Calculated properties

Calculations on ZrCd2 (space group I41/amd) (-0.75% biaxial strain in the (001) plane) with r2SCAN yield a lattice parameter along the a axis of 4.339 Å, a c of 27.07 Å, a density of 8.236 g/cc, an average nearest-neighbour interatomic distance of 3.069 Å, a shortest Cd–X distance (X in the first shell) of 3.068 Å and a maximum distance from Cd to its first-shell neighbors of 3.150 Å.
With PBEsol, we obtain for La4Rh2Cu3Au (space group Cm) (+1% biaxial strain in the (001) plane) a lattice parameter along the a axis of 10.33 Å, a unit-cell parameter b of 4.057 Å, a c of 11.19 Å, a density of 8.692 g/cc, an average nearest-neighbour interatomic distance of 2.705 Å and a shortest La–X distance (X in the first shell) of 2.832 Å.
With r2SCAN, we obtain for Cu2ZnO4 (space group I41/a) (+2.4% biaxial strain in the (001) plane) a lattice parameter along the a axis of 5.476 Å, a c of 9.266 Å, a density of 6.130 g/cc, an average nearest-neighbour interatomic distance of 1.893 Å, a shortest Cu–X distance (X in the first shell) of 1.836 Å and a maximum distance from Cu to its first-shell neighbors of 1.841 Å.
Calculations on monoclinic perchlorobenzene (C₆Cl₆) (space group P2₁/c, no. 14) (+1% biaxial strain in the (100) plane) with HSE06+D3 yield a lattice parameter along the a axis of 8.156 Å, a unit-cell parameter b of 3.981 Å, a c of 16.88 Å, a density of 1.938 g/cc, an average nearest-neighbour interatomic distance of 1.547 Å and a shortest C–X distance (X in the first shell) of 1.397 Å.
With r2SCAN, we obtain for rhombohedral elemental rhodium (Rh) (space group R3̄m, no. 166) (at 3 GPa) a lattice parameter along the a axis of 2.684 Å, a c of 19.70 Å, a density of 12.51 g/cc, an average nearest-neighbour interatomic distance of 2.672 Å, a shortest Rh–X distance (X in the first shell) of 2.672 Å and a maximum distance from Rh to its first-shell neighbors of 2.701 Å. Experiment gives Rh (cubic, Fm-3m) at ambient pressure a density of 12.4 g/cm³.
Calculations on monoclinic SeBr₃ (space group Cm, no. 8) (at 1 GPa) with HSE06+D3 yield a lattice parameter along the a axis of 6.617 Å, a unit-cell parameter b of 11.27 Å, a c of 6.992 Å, a density of 4.341 g/cc, an average nearest-neighbour interatomic distance of 2.453 Å and a shortest Br–X distance (X in the first shell) of 2.362 Å.
Calculations on monoclinic S₂As₂O₉ (space group P2₁/c, no. 14) (at 1 GPa) with r2SCAN+D3(BJ) yield a lattice parameter along the a axis of 6.628 Å, a unit-cell parameter b of 6.491 Å, a c of 15.93 Å, a density of 3.474 g/cc, an average nearest-neighbour interatomic distance of 1.539 Å and a shortest O–X distance (X in the first shell) of 1.432 Å.
With HSE06, we obtain for monoclinic Al₃GaBP₅ (space group Cm, no. 8) (+2% uniaxial strain along [001]) a lattice parameter along the a axis of 19.40 Å, a unit-cell parameter b of 3.686 Å, a c of 5.414 Å, a density of 2.825 g/cc, an average nearest-neighbour interatomic distance of 2.217 Å and a shortest B–X distance (X in the first shell) of 1.992 Å.
Calculations on orthorhombic Pb₂SeS₃ (space group Pmc2₁, no. 26) with r2SCAN yield a lattice parameter along the a axis of 7.613 Å, a unit-cell parameter b of 6.244 Å, a c of 6.226 Å, a density of 6.615 g/cc and an average nearest-neighbour interatomic distance of 2.462 Å.
Calculations on cubic Pb₂MnReO₆ (space group Fm3̄m, no. 225) with PBEsol (remark: doubtful) yield a lattice parameter along the a axis of 7.872 Å, a density of 10.23 g/cc and an average nearest-neighbour interatomic distance of 2.123 Å.
Calculations on Pt7Ag4 (space group C2/m) with r2SCAN yield a lattice parameter along the a axis of 18.65 Å, a unit-cell parameter b of 2.774 Å, a c of 7.000 Å, a density of 17.07 g/cc, an average nearest-neighbour interatomic distance of 2.752 Å and a β (conventional cell) of 105.0 degrees.
Calculations on monoclinic Mg₂Cd₃ZnS₆ (space group P2/m, no. 10) (-2% uniaxial strain along [001]) with r2SCAN yield a lattice parameter along the a axis of 6.580 Å, a unit-cell parameter b of 3.799 Å, a c of 9.110 Å, a density of 4.694 g/cc, an average nearest-neighbour interatomic distance of 2.559 Å and a shortest Cd–X distance (X in the first shell) of 2.594 Å.
Calculations on hexagonal Pt₂Sn₃ (space group P6₃/mmc, no. 194) with r2SCAN yield a lattice parameter along the a axis of 4.372 Å, a c of 13.08 Å, a density of 11.45 g/cc, an average nearest-neighbour interatomic distance of 2.733 Å and a shortest interatomic distance involving Pt of 2.694 Å. Measurements on it find a = 4.335, c = 12.961 Å (D5_b).
With r2SCAN+D3(BJ), we obtain for monoclinic In₂Ga₄SeS₅ (space group Cm, no. 8) a lattice parameter along the a axis of 19.13 Å, a unit-cell parameter b of 3.695 Å, a c of 9.103 Å, a density of 4.374 g/cc, an average nearest-neighbour interatomic distance of 2.389 Å and a β (conventional cell) of 118.1 degrees.
With r2SCAN, we obtain for orthorhombic MnFe₃Pd₃Ni (space group Pmm2, no. 25) (at 4 GPa) a lattice parameter along the a axis of 2.702 Å, a unit-cell parameter b of 3.616 Å, a c of 10.75 Å, a density of 9.495 g/cc, an average nearest-neighbour interatomic distance of 2.597 Å and a shortest Fe–X distance (X in the first shell) of 2.549 Å.
Calculations on rhombohedral Ta₂V₃W (space group R3̄m, no. 166) with r2SCAN yield a lattice parameter along the a axis of 5.074 Å, a c of 12.51 Å, a density of 12.48 g/cc, an average nearest-neighbour interatomic distance of 2.685 Å, a shortest Ta–X distance (X in the first shell) of 2.976 Å and a maximum distance from Ta to its first-shell neighbors of 3.115 Å.
With HSE06, we obtain for orthorhombic trilithium tantalate (Li₃TaO₄) (space group Pmn2₁, no. 31) (at 2.5 GPa) a lattice parameter along the a axis of 6.879 Å, a unit-cell parameter b of 5.896 Å, a c of 4.039 Å, a density of 5.387 g/cc, an average nearest-neighbour interatomic distance of 1.921 Å and a shortest Ta–X distance (X in the first shell) of 1.864 Å.
With r2SCAN, we obtain for InBPSb (space group P3m1) a lattice parameter along the a axis of 3.903 Å, a c of 6.628 Å, a density of 5.287 g/cc, an average nearest-neighbour interatomic distance of 2.208 Å, a shortest Sb–X distance (X in the first shell) of 2.380 Å and a maximum distance from Sb to its first-shell neighbors of 2.380 Å.
With rVV10, we obtain for NbMn2Te6 (space group C2/m) (+0.8% biaxial strain in the (010) plane) a lattice parameter along the a axis of 15.17 Å, a unit-cell parameter b of 3.764 Å, a c of 9.032 Å, a density of 6.619 g/cc, an average nearest-neighbour interatomic distance of 2.685 Å and a shortest Mn–X distance (X in the first shell) of 2.648 Å.
With r2SCAN, we obtain for rhombohedral CuScSeTe (space group R3m, no. 160) (-3% uniaxial strain along [11-20]) a lattice parameter along the a axis of 4.357 Å, a c of 20.07 Å, a density of 4.867 g/cc, an average nearest-neighbour interatomic distance of 2.567 Å, a shortest Se–X distance (X in the first shell) of 2.542 Å and a maximum distance from Se to its first-shell neighbors of 2.643 Å.
Calculations on orthorhombic PbAg₂GeO₄ (space group I222, no. 23) with r2SCAN yield a lattice parameter along the a axis of 5.946 Å, a unit-cell parameter b of 6.036 Å, a c of 6.615 Å, a density of 7.827 g/cc, an average nearest-neighbour interatomic distance of 2.008 Å and a shortest Ag–X distance (X in the first shell) of 2.266 Å.
With r2SCAN, we obtain for monoclinic Zr₂CoSi₂ (space group C2/m, no. 12) (+0.75% uniaxial strain along [001]) a lattice parameter along the a axis of 9.921 Å, a unit-cell parameter b of 3.862 Å, a c of 9.510 Å, a density of 6.195 g/cc, an average nearest-neighbour interatomic distance of 2.467 Å and a shortest Co–X distance (X in the first shell) of 2.253 Å.
With r2SCAN, we obtain for tetragonal TiRh₄Zn₂Ge (space group P4/mmm, no. 123) a lattice parameter along the a axis of 4.210 Å, a c of 6.138 Å, a density of 10.12 g/cc, an average nearest-neighbour interatomic distance of 2.592 Å, a shortest Ti–X distance (X in the first shell) of 2.631 Å and a maximum distance from Ti to its first-shell neighbors of 2.631 Å.
With PBEsol, we obtain for tetragonal LiLa₂AuO₂Se₂ (space group P4̄m2, no. 115) a lattice parameter along the a axis of 4.084 Å, a c of 8.927 Å, a density of 7.491 g/cc and an average nearest-neighbour interatomic distance of 2.502 Å.